DFT-PBE predicts that Cr2ScCuSe6 (R3) has a net magnetic moment μ of 0.5 Bohr magnetons per atom. DFT-PBEsol predicts that AgCo (P-6m2) has a net magnetic moment μ of 0.9 Bohr magnetons per atom. DFT-PBEsol predicts that SnRuSr2O6 (C2/m) (+0.5% [100] uniaxial strain) has a net magnetic moment μ of 0.2 Bohr magnetons per atom. DFT-PBEsol predicts that AuCoErB2 (I-4m2) has a net magnetic moment μ of 0.5 Bohr magnetons per atom. revPBE predicts that AgAu2Co (C2/m) (under uniaxial strain of +1.6% in the [100] direction, other dimensions fixed) has a net magnetic moment μ of 0.5 Bohr magnetons per atom. PBE+U gives Sr3LaCr2O8 (Amm2) a net magnetic moment μ of 0.1 Bohr magnetons per atom. DFT (LDA) predicts that RuMnLaSi2 (I-4m2) (-1.5% [100] uniaxial strain) has a net magnetic moment μ of 0.5 Bohr magnetons per atom. DFT-PBEsol gives Co3RuSi4 (R3) (applied [1-100]–[0001] shear of +1.8%) a net magnetic moment μ of 0.1 Bohr magnetons per atom. DFT-PBEsol gives LiSr3IrO6 (R-3c) (+1% biaxial strain in the (0001) plane) a net magnetic moment μ of 0.2 Bohr magnetons per atom. DFT-PBE gives FeRuCo3Ni3 (P-4m2) a net magnetic moment μ of 1.3 Bohr magnetons per atom. DFT-PBE predicts that TlInCo4 (P-6m2) (at p = 2 GPa) has a net magnetic moment μ of 0.7 Bohr magnetons per atom. DFT-PBEsol predicts that MoCr3As4 (P2/m) has a net magnetic moment μ of 0.9 Bohr magnetons per atom.